Simulation summary

DFT-r2SCAN run on SrSnO3 (space group R-3c) finished: length of lattice vector a = 5.750 angstrom, lattice parameter c = 13.90 angstrom
HISS run on Ga6NiCo5 (space group Cmmm) finished: magnetization M = 0.5 Bohr magnetons per atom
DFT-HSE06 run on Ga2AsSb (1 0 0) (space group Pmn21), 4.2 Å thick film finished: computed bandgap energy = 1.8 eV; vs experiment: bulk GaAs0.5Sb0.5 (alloy, F-43m): band gap 0.81 eV
MACE-MPA-0 (machine-learned potential) run on PtSTe (space group P21/m) (remark: doubtful: it relaxed to a cell whose proportions differ from the given one's by over 8%) finished: mean atomic volume = 23 Å3/atom
TASK run on NiCoZr2 (0 1 0) (space group P21/m), 6.0 Å thick film finished: work function φ = 3.6 eV
DFT-PBEsol run on Ba3Pd2PtMn3Ga3 (space group Cm) finished: density of states within about 0.4 eV of the Fermi energy = 0.685 states/eV per atom, DOS spin polarization near EF = -27.93 %, largest atomic spin magnetic moment = 3.386 Bohr magnetons, formation energy referenced to the R3m phases of BaPdMnGa and BaPtMnGa = -0.595 meV atom⁻¹
DFT (LDA) run on Mg2Zn2S3Se (space group R3m) finished: computed widest gap in the density of states around EF = 1.655 eV, computed ε(lowest unoccupied) − ε(highest occupied) = 1.655 eV
DFT-PBEsol run on LaPt3Al2 (space group Cmcm), (110) surface, 19.0 Å film finished: surface energy γ = 1.6 J/m^2